1. AuO₆Pt₃ in Cmmm, orthorhombic: r2SCAN Pt 5d partial density of states at the Fermi level per eV per Pt atom 0.22, Au 5d partial density of states at the Fermi level per eV per Au atom 0.32, O 2p partial density of states at the Fermi level per eV per O atom 0.069
2. As₂CaCs₃O₈ in C2/m, monoclinic: HSE06 magnitude of the largest O magnetic moment within atomic spheres 0.38 μ_B
3. Ag3Ga(PO4)2 in C2/m: r2SCAN calculated density 5.86 g cm⁻³
4. BBiF₁₀Sr in P2₁/c, monoclinic: r2SCAN Vzz(Sr) -3.65 ×10²¹ V/m², EFG asymmetry (Sr) 0.18, magnitude of the Sr quadrupole coupling constant 26.9 MHz, highest-frequency Sr NQR line 4.47 MHz, Vzz(Bi) -10.7 ×10²¹ V/m², EFG asymmetry (Bi) 0.19
5. CrF₆KNa₂ in P2₁/c, monoclinic: r2SCAN+U 3p orbital population per K atom (occupied states) 6.0, DOS-weighted average of E − E_VBM over occupied K 3p states -11.59 eV, 3d orbital population per Cr atom (occupied states) 3.9, DOS-weighted average of E − E_VBM over occupied Cr 3d states -1.96 eV, 2p orbital population per F atom (occupied states) 5.7, DOS-weighted average of E − E_VBM over occupied F 2p states -3.44 eV
6. BaMgS₂ in P2₁/c, monoclinic: r2SCAN+rVV10 ΔE(VB1–VB2) 0.00 eV
7. FeNi₃Zn in C2/m, monoclinic: r2SCAN E_f -0.11 eV atom⁻¹
8. Cu₂MgSe₄Sn in I4̄, tetragonal: r2SCAN 3d orbital population per Cu atom (occupied states) 9.8, DOS-weighted average of E − E_VBM over occupied Cu 3d states -1.75 eV, 5s orbital population per Sn atom (occupied states) 1.3, DOS-weighted average of E − E_VBM over occupied Sn 5s states -8.49 eV, 5p orbital population per Sn atom (occupied states) 2.0, 4p orbital population per Se atom (occupied states) 4.9
9. LaMgPt2 in R-3m: r2SCAN mean La Bader volume 21.4 Å^3, mean Mg Bader volume 6.1 Å^3, mean Pt Bader volume 29.4 Å^3
10. wolframite-type MnO₄Re in P2/c, monoclinic: r2SCAN+U average Bader charge of Mn 1.65 e, average Bader charge of Re 2.79 e, average Bader charge of O -1.11 e
11. AgBC₄N₄ in P4̄3m, cubic: r2SCAN average Bader charge of Ag 0.77 e, average Bader charge of B 2.14 e, average Bader charge of C 0.60 e, average Bader charge of N -1.32 e
12. Ca₂La₃O₁₄Sb₃ in R3̄m, rhombohedral: r2SCAN magnitude of the Sb quadrupole coupling constant 196 MHz, highest-frequency Sb NQR line 58.7 MHz